Computed values

We ran HSE06+D3(BJ)//r2SCAN+rVV10 on a 4-atom Cu cluster on bare Si0.5Ge0.5(100), with buckled dimers (p(2×2)) (lowest form found, unreacted with the surface) (remark: the same calculation in r2SCAN+rVV10 missed its lab check; the program warned about an electronic state) and found that its cluster binding energy per atom vs. separated adatoms on the surface (positive = bound) is 0.49 eV, its average energy per atom needed to remove all atoms of the cluster from the surface to vacuum as free atoms is 3.04 eV and its fragmentation energy, N → 2 + 2 atoms, both fragments adsorbed is 0.54 eV.
We ran r2SCAN + Boltzmann transport with a constant relaxation time on PtIn in C2/m (r2SCAN structure, axes b < c < a) (remark: this method missed its lab check on Hall coefficients for a constant mean free path; so anisotropic that a polycrystal's value can lie far from the mean) and found that its orientationally averaged weak-field ordinary Hall coefficient at 295 K is 1.67 ×10⁻¹⁰ m³/C.
When Ge on Hf's site in HfZrO4 in P-1 (an ordered alloy, with the pure elements as reservoirs) is calculated with r2SCAN with HSE06 band edges (remark: not checked against measurements), the formation energy with the Fermi level at midgap is 7.20 eV and the preferred defect charge q with the electron chemical potential at mid-gap is 0.00 e.
When F2 adsorbed on non-crystalline SiO2 after drying, with strained, exposed Si atoms and 1.4 free OH per square nanometre (coverage 0.69 per nm², reacted: split into 2 × F (on Si), 1 F-F bond opened) is calculated with ωB97M-V//r2SCAN+rVV10 (remark: the same calculation in r2SCAN+rVV10 missed its lab check; one small patch, and a learned potential made the glass; the surface is metastable, as it has a lower form; other products may be lower), the energy change on reactive adsorption of the gas-phase molecule (negative if exothermic) is -6.11 eV.
When an Au substitutional on Ga (Au_Ga) in indium gallium zinc oxide (InGaZnO4) in P2/m (Ga and Zn ordered in rows, charge +1, spin 1/2, about Cs symmetry, nucleus: O with 2 Ga at 1.90 Å and 1 Zn at 2.02 Å, 2.64 Å from the atom with the most spin, mean of 2 alike) is calculated with r2SCAN on HSE06 geometries (remark: in a test radical the isotropic part was over 25% off the all-electron value), the isotropic ¹⁷O HFCC is -3.05 MHz and the ¹⁷O dipolar hyperfine coupling T (A∥ = a_iso + 2T) is -4.45 MHz.
When SiBr2Cl2 adsorbed on the Si-terminated TiSi(210) surface (b < c < a) is calculated with detailed balance with unit sticking on r2SCAN+rVV10//rev-vdW-DF2 (remark: the same calculation in rev-vdW-DF2 missed its lab check on binding energies), the base-10 logarithm of the desorption rate constant in s⁻¹ at 200 °C is 9.9, the base-10 logarithm of the desorption rate constant in s⁻¹ at 300 °C is 11.1 and the base-10 logarithm of the desorption rate constant in s⁻¹ at 400 °C is 11.8.
We ran B2GP-PLYP-D3(BJ)//ωB97X-D3(BJ) on the gas-phase dissociative electron attachment e⁻ + MoCl(OEt) → MoCl⁻ + OEt (remark: not checked against measurements; a ground state's spin is unsure; a structure keeps a stray imaginary mode) and found that its reaction threshold energy from thermochemistry at 0 K is 2.62 eV.
When an In atom (neighbours O at 2.05, 2.05 and 2.13 Å; nearest metal Zn at 3.32 Å; 1.98 Å from the defect) with the most spin in its sphere at an O vacancy (charge +1; the missing O was bonded to 2 In and 2 Zn; nearest metals In at 2.0 Å, Zn at 2.1 Å, In at 2.2 Å, Zn at 2.6 Å and Ga at 3.6 Å) in amorphous In-Ga-Zn oxide (In:Ga:Zn = 5:1:6) is calculated with HSE06 on r2SCAN geometries (remark: not checked against measurements; a learned potential made the glass; this method's Ga and In couplings were 30 to 70% too small in two measured radicals; the isotropic part lacks core polarization; this form is never the stable one in HSE06), the isotropic part of the ¹¹⁵In hyperfine tensor is 4165 MHz, the ¹¹⁵In hyperfine interaction along the principal axis of weakest coupling is 4050 MHz, the principal value of A(¹¹⁵In) with the second-largest magnitude is 4053 MHz and the ¹¹⁵In A-tensor principal value (largest by absolute value) is 4393 MHz.
When the model's 8 O atoms bonded to one Ga, one In and one Zn in the amorphous InGaZnO4 in a stack of a-Al2O3 on a-InGaZnO4 is calculated with PBEsol on HSE06 geometries (remark: atoms' shifts narrowly missed their lab check; one small model of the interface), the mean initial-state O 1s binding energy shift relative to the average in the amorphous InGaZnO4 interior is -0.33 eV, the minimum initial-state O 1s core-level shift relative to the mean line inside the amorphous InGaZnO4 is -0.89 eV and the O 1s ΔBE_max (initial state, vs. a-InGaZnO4 interior mean) is -0.02 eV.
We ran r2SCAN on an α-phase In2Se3 monolayer (at -1% biaxial strain, in a form with sixfold metals and the middle anion moved towards a lower metal, on the polar form's lattice) (remark: not checked against measurements) and found that its energy relative to the polar form is 30.24 meV per 5-atom cell.
When the reaction Ru(CH2CHCHCH2)(CO)3(g) + 1/3 (CH3)3CNH2(g) → Ru(s) + CH2CHCHCH2(g) + 5/6 CH3CCH(g) + 3/2 CO2(g) + 1/3 HCN(g) is calculated with RPBE//rev-vdW-DF2 (remark: this method missed its lab check, putting depositions too far uphill), the electronic energy change of the reaction, ΔE is 1.41 eV, the thermodynamic driving force as ΔG of reaction at 200 °C, each gas at 1 bar is -0.34 eV, the thermodynamic driving force as ΔG of reaction at 300 °C, each gas at 1 bar is -0.68 eV and the thermodynamic driving force as ΔG of reaction at 400 °C, each gas at 1 bar is -1.01 eV.
When a Br substitutional on O (Br_O) in sapphire (aluminum(III) oxide) (net spin 1 μB at charge +4 and 2 μB at charge +3, in a metastable form at charge +3) is calculated with DD-r2SCAN (remark: it has rearranged away from the named sites; one charge is never the lowest (negative U); the spin is unsure; an unsure charge correction; such barriers missed their lab check, and real ones can be far lower), the classical hole capture barrier at charge +3 from the configuration coordinate diagram is 0.00 eV and the Marcus barrier for hole capture in charge state +3 is 0.00 eV.
When Cu substituting for Mo at the (211) twin boundary in C11b MoSi2 (most stable site, one solute atom per 0.85 nm²) is calculated with r2SCAN, the shortest Cu–Si interatomic distance involving the solute is 2.44 Å, the shortest Cu–Mo interatomic distance involving the solute is 2.93 Å, the q_Bader of the Cu solute is -0.06 e and the Voronoi cell volume of the Cu solute is 14.7 Å3.
We ran r2SCAN on the 9 non-hydroxyl O atoms (those within 4 Å of the defect) at interstitial H (charge +1; as a hydroxyl; nearest metals Zn at 2.4 Å, Zn at 2.5 Å, Zn at 2.6 Å, Zn at 2.8 Å and Zn at 2.9 Å) in a-InGaZnO (In:Ga:Zn = 1:3:6) (remark: not checked against measurements; a learned potential made the glass; includes a lasting rearrangement of the glass; without the cell's charged background, about 0.2 eV higher per unit of positive charge) and found that its average initial-state O 1s core-level binding energy shift relative to the same atoms in the defect-free structure is -0.13 eV.
We ran HSE06 on a Cu–H defect pair (Cu_Ga–H_i) in zinc-blende gallium monoarsenide (in its lowest form at each charge) and found that its defect level E(0/-1) − Ev, hydrostatic strain with ΔV/V₀ = -1.5% is 0.164 eV, its defect level E(0/-1) − Ev, hydrostatic strain with ΔV/V₀ = +1.5% is 0.169 eV, its ε(0/-1) − E_VBM at -2% (001) biaxial strain, lowest-energy orientation is 0.149 eV, its ε(0/-1) − E_VBM at +2% (001) biaxial strain, lowest-energy orientation is 0.094 eV, its CTL (0/-1) from the valence band edge at -1% strain, [110] uniaxial loading, most favourable orientation is 0.156 eV and its CTL (0/-1) from the valence band edge at +1% strain, [110] uniaxial loading, most favourable orientation is 0.155 eV.
We ran r2SCAN+rVV10 on the etch step (*Si)2(*SiH)Si(OH) + HF(g) + HF(g) → (*Si)2(*SiH)SiF + HF(g) + H2O(g) (HF replacing OH, with a second HF as the proton's relay) on (2×1)-reconstructed Si(100) with OH/H-capped dimers (one of each per dimer), every OH on the same side of the row (1.18 nm² cell) (remark: the saddle covers only a later part of the step) and found that its lower bound on the barrier's imaginary frequency along the reaction coordinate at the transition state is 70 1/cm.